Computed values

Formula; Symmetry; Case; Method; Remark; Wavenumber of the lowest-lying optical phonon at the Brillouin zone centre (negative if imaginary) [1/cm]
NbRuNiAl; #119; P = 6 GPa; PBEsol; -; 166.2
SnGe5S2Te4; #8; -2% [100] uniaxial strain; r2SCAN; doubtful: the cells may differ in a second way, such as a distortion that only some of them made, so their differences needn't come from the stated change; 30.84
Lu2Ir3Ga; #166; -; PET-OMat-S (machine-learned potential); -; 33.15
Au2Ga2GeO6; C2/m; at 9 GPa; PET-OMat-S (machine-learned potential); -; 95.64